Calculated properties

Formula & Space group & Case & Theory & Remark & Result & expt. \\
\hline
CrV2NbN4 & C2/m & - & DFT-PBEsol & - & DOS near E$_{F}$ (about ±0.2 eV) 0.580 states/eV per atom; DOS spin polarization near E$_{F}$ 17.15 %; maximum local spin moment 2.090 μ_B & - \\
C$_{28}$H$_{32}$ZnO$_{9}$ & C2 & - & DFT (LDA) & doubtful: it includes the strain energy of another functional's geometry & formation energy per atom -0.42 eV per atom & - \\
MoRu$_{8}$ intermetallic & I4/mmm & - & MACE-MPA-0 (machine-learned potential) & - & compression modulus 318 GPa & - \\
Pb$_{3}$SSe$_{2}$ & P$\bar{3}$m1 & - & DFT (LDA) & doubtful: the gap is so narrow that the bands may be inverted & effective mass of electrons 0.11 m_0 & - \\
Ge$_{5}$Se$_{3}$Te$_{2}$ & C2/m & under 1.5 GPa pressure & DFT-r2SCAN & - & volume 23.3 Å3/atom & - \\
Ba$_{4}$IrSe$_{6}$ (barium iridium selenide) & R$\bar{3}$c & - & DFT-PBEsol & - & DOS near E$_{F}$ (about ±0.4 eV) 0.617 states/eV per atom & - \\
Ga$_{5}$N$_{3}$P$_{2}$ & R3m & biaxial ε$_{∥}$ = +1.5%, (0001) plane & DFT-r2SCAN & - & theoretical band gap 0.00 eV & - \\
Mg$_{3}$N$_{2}$ (magnesium nitride) & P$\bar{3}$m1 & - & r²SCANh & - & theoretical band gap 2.98 eV & Mg3N2 (anti-bixbyite, Ia-3): band gap 2.8 eV \\
ZrMn$_{6}$GaGe$_{5}$ (zirconium manganese gallium germanide) & P$\bar{6}$m2 & - & DFT-r2SCAN & - & DOS near E$_{F}$ (about ±0.4 eV) 0.407 states/eV per atom; DOS spin polarization near E$_{F}$ -3.83 %; maximum local spin moment 2.353 μ_B & - \\
W$_{2}$MoSe$_{4}$Te$_{2}$ & P$\bar{6}$m2 & - & HSEsol & - & theoretical smallest valence-to-conduction band gap at the same k-point 1.259 eV & - \\
Ag$_{3}$Cu$_{3}$Al intermetallic & R3m & - & DFT-PBEsol & - & formation energy per atom 0.03 eV per atom & - \\
CrCo$_{7}$ intermetallic & P4/mmm & - & vdW-DF-cx & doubtful & DOS near E$_{F}$ (about ±0.2 eV) 1.279 states/eV per atom; DOS spin polarization near E$_{F}$ -47.70 %; maximum local spin moment 1.618 μ_B & - \\
Au12Bi3Sb & Fmm2 & on the lattice of Au12Sn3Sb & DFT-r2SCAN & - & ⟨d$_{NN}$⟩ 2.846 Å; mean Bi-site bond distance (CN = 12) 3.035 Å & - \\
Pb$_{2}$Mg$_{2}$SSe$_{3}$ & P4mm & - & ωB97X & - & theoretical smallest valence-to-conduction band gap at the same k-point 5.234 eV & - \\
RbPbBr$_{3}$ (rubidium lead bromide) & Pnma & - & AM05 & - & theoretical smallest valence-to-conduction band gap at the same k-point 2.896 eV & - \\
Mn$_{5}$Co intermetallic & P$\bar{6}$2m & - & DFT-PBEsol & - & lowest q = 0 optical phonon frequency ν$_{opt}$ (minus sign if imaginary) 186.3 cm⁻¹; reflectivity at 589 nm 72.53 %; index of refraction n for 589 nm light 4.949 & - \\